Simulation summary

Formula; Symmetry; Case; Functional; Conduction band minimum below the vacuum level [eV]; expt.
α-quartz SiO2; P3121; (0001) surface, 10.9 Å film; HSEsol; 4.31; SiO2 (phase not stated): electron affinity = 0.9 eV
cubic SrF2; -; (110) surface plane, t_film = 16.3 Å; DFT-PBEsol; 0.91; -
BaZn2P2; I4/mmm; (101) surface, 3.8 Å film; DFT-PBEsol; 3.43; -
monoclinic Sb4Se3S3; P2/m; 2D slab, 1-layer; optB88-vdW; 5.23; -